Calculated properties

intermetallic Fe2Pd8Ag in C2/m, no. 12 / PBEsol+DMFT / maximum long-time d-shell magnetic moment in the paramagnetic phase: 3.013 μ_B / maximum instantaneous local moment of a d shell: 3.121 μ_B
Fe7Ni2, (0001) film, about 7 Å thick ({111} on the underlying cubic axes), with Mn for the outermost Fe / PBEsol+DMFT / maximum long-time d-shell magnetic moment in the paramagnetic phase: 3.902 μ_B / maximum instantaneous local moment of a d shell: 3.990 μ_B
barium strontium nickel oxide Ba3SrNi2O8 in Amm2, no. 38 / PBEsol+DMFT / maximum long-time d-shell magnetic moment in the paramagnetic phase: 0.150 μ_B / maximum instantaneous local moment of a d shell: 1.226 μ_B
BaMnCO3F2 in P63/m / PBEsol+DMFT / maximum long-time d-shell magnetic moment in the paramagnetic phase: 4.880 μ_B / maximum instantaneous local moment of a d shell: 4.891 μ_B
BaMnP2Se8 in P-3, Sb substituting for P, 1 in 6 / PBEsol+DMFT / maximum long-time d-shell magnetic moment in the paramagnetic phase: 3.508 μ_B / maximum instantaneous local moment of a d shell: 3.708 μ_B
zirconium titanium niobium nitride Zr2Ti4NbN7 in R-3m, no. 166 / PBEsol+DMFT / maximum long-time d-shell magnetic moment in the paramagnetic phase: 0.100 μ_B / maximum instantaneous local moment of a d shell: 1.607 μ_B
TiNi3Si4 in Pmc21, Sb substituting for Si (site 3 of 4), 6.25% Sb / PBEsol+DMFT / maximum long-time d-shell magnetic moment in the paramagnetic phase: 0.150 μ_B / maximum instantaneous local moment of a d shell: 1.608 μ_B
intermetallic WCrFeAl in F-43m, no. 216 / PBEsol+DMFT / maximum long-time d-shell magnetic moment in the paramagnetic phase: 0.593 μ_B / maximum instantaneous local moment of a d shell: 1.928 μ_B / quasiparticle mass enhancement factor m*/mb: 1.482
zirconium titanium vanadium sulfide ZrTi2VS8 in P-1, no. 2, neutral Ti vacancy (site 1 of 2), 36 atoms/cell / PBEsol+DMFT / maximum long-time d-shell magnetic moment in the paramagnetic phase: 0.090 μ_B / maximum instantaneous local moment of a d shell: 1.762 μ_B
D022 TiAl3 in I4/mmm, no. 139 / PBEsol+DMFT / maximum long-time d-shell magnetic moment in the paramagnetic phase: 0.154 μ_B / maximum instantaneous local moment of a d shell: 1.669 μ_B
Fe2CrCSn in P4/mmm, no. 123 / PBEsol+DMFT / maximum long-time d-shell magnetic moment in the paramagnetic phase: 1.233 μ_B / maximum instantaneous local moment of a d shell: 2.281 μ_B
nickel aluminum sulfide NiAlS2 in I-42d, no. 122 / PBEsol+DMFT / maximum long-time d-shell magnetic moment in the paramagnetic phase: 0.927 μ_B / maximum instantaneous local moment of a d shell: 1.038 μ_B
Fe2Si in P-62m, (10-10) surface, 5.6 Å film / PBEsol+DMFT / maximum long-time d-shell magnetic moment in the paramagnetic phase: 2.212 μ_B / maximum instantaneous local moment of a d shell: 2.526 μ_B
titanium gallium oxide Ti6Ga2O in Fm-3m, no. 225 / PBEsol+DMFT / maximum long-time d-shell magnetic moment in the paramagnetic phase: 0.145 μ_B / maximum instantaneous local moment of a d shell: 1.643 μ_B
manganese iron sulfide MnFeS3 in P2_1/m, no. 11 / PBEsol+DMFT / maximum long-time d-shell magnetic moment in the paramagnetic phase: 2.362 μ_B / maximum instantaneous local moment of a d shell: 2.819 μ_B
Y4FeGa12 in Im-3m / PBEsol+DMFT / maximum long-time d-shell magnetic moment in the paramagnetic phase: 1.115 μ_B / maximum instantaneous local moment of a d shell: 1.988 μ_B
intermetallic ZrMnGa5 in P4/mmm, no. 123, neutral Mn vacancy, 28 atoms/cell / PBEsol+DMFT / maximum long-time d-shell magnetic moment in the paramagnetic phase: 1.665 μ_B / maximum instantaneous local moment of a d shell: 2.460 μ_B
niobium vanadium fluoride NbVF6 in Fm-3m, no. 225, Hf replacing Nb, 1/4 substitution / PBEsol+DMFT (remark: not the ground state) / maximum long-time d-shell magnetic moment in the paramagnetic phase: 2.956 μ_B / maximum instantaneous local moment of a d shell: 3.001 μ_B
Sc15Mo3N17F in P1 / PBEsol+DMFT / maximum long-time d-shell magnetic moment in the paramagnetic phase: 1.019 μ_B / maximum instantaneous local moment of a d shell: 1.938 μ_B
intermetallic TiAg2Ga in P4/mmm, no. 123 / PBEsol+DMFT / maximum long-time d-shell magnetic moment in the paramagnetic phase: 0.615 μ_B / maximum instantaneous local moment of a d shell: 1.764 μ_B / quasiparticle mass enhancement factor m*/mb: 1.479
hafnium tantalum niobium carbide Hf3Ta2NbC6 in P-3m1, no. 164, neutral Hf vacancy (site 1 of 2), 36 atoms/cell / PBEsol+DMFT / maximum long-time d-shell magnetic moment in the paramagnetic phase: 0.055 μ_B / maximum instantaneous local moment of a d shell: 1.632 μ_B
manganese telluride MnTe2 in Cmcm, no. 63, Cr replacing Mn, 1/8 substitution / PBEsol+DMFT / maximum long-time d-shell magnetic moment in the paramagnetic phase: 3.282 μ_B / maximum instantaneous local moment of a d shell: 3.494 μ_B
intermetallic Mg5RhAg in P4/mmm, no. 123 / PBEsol+DMFT / maximum long-time d-shell magnetic moment in the paramagnetic phase: 0.024 μ_B / maximum instantaneous local moment of a d shell: 0.851 μ_B
IrNi6Ag in P4/mmm / PBEsol+DMFT / maximum long-time d-shell magnetic moment in the paramagnetic phase: 0.374 μ_B / maximum instantaneous local moment of a d shell: 1.050 μ_B / quasiparticle mass enhancement factor m*/mb: 1.817
magnesium manganese telluride MgMn2Te4 in I4_1/amd, no. 141, neutral Mg vacancy, 28 atoms/cell / PBEsol+DMFT / maximum long-time d-shell magnetic moment in the paramagnetic phase: 3.932 μ_B / maximum instantaneous local moment of a d shell: 4.039 μ_B
L12 TiCo3 in Pm-3m, no. 221 / PBEsol+DMFT / maximum long-time d-shell magnetic moment in the paramagnetic phase: 0.373 μ_B / maximum instantaneous local moment of a d shell: 1.616 μ_B / quasiparticle mass enhancement factor m*/mb: 1.687
intermetallic Fe2Co3Pd in P3m1, no. 156, Ni replacing Co (site 3 of 3), doped with 8.33% nickel / PBEsol+DMFT / maximum long-time d-shell magnetic moment in the paramagnetic phase: 2.154 μ_B / maximum instantaneous local moment of a d shell: 2.568 μ_B
yttrium cobalt aluminum sulfide Y3CoAlS7 in P6_3, no. 173, neutral Y vacancy, 24 atoms/cell / PBEsol+DMFT / maximum long-time d-shell magnetic moment in the paramagnetic phase: 0.036 μ_B / maximum instantaneous local moment of a d shell: 1.246 μ_B
cobalt silicide Co3Si in P6_3/mmc, no. 194, Al replacing Si, 1/6 substitution / PBEsol+DMFT / maximum long-time d-shell magnetic moment in the paramagnetic phase: 0.386 μ_B / maximum instantaneous local moment of a d shell: 1.469 μ_B
V3Te2 in I4/mmm / PBEsol+DMFT / maximum long-time d-shell magnetic moment in the paramagnetic phase: 0.229 μ_B / maximum instantaneous local moment of a d shell: 1.937 μ_B / quasiparticle mass enhancement factor m*/mb: 1.298
ruthenium thallium fluoride RuTlF6 in R-3, no. 148, Pb replacing Ru, 1/4 substitution / PBEsol+DMFT / maximum long-time d-shell magnetic moment in the paramagnetic phase: 2.661 μ_B / maximum instantaneous local moment of a d shell: 2.871 μ_B
scandium bismuth ruthenium oxide ScBiRu2O6 in R3, no. 146 / PBEsol+DMFT / maximum long-time d-shell magnetic moment in the paramagnetic phase: 0.612 μ_B / maximum instantaneous local moment of a d shell: 1.396 μ_B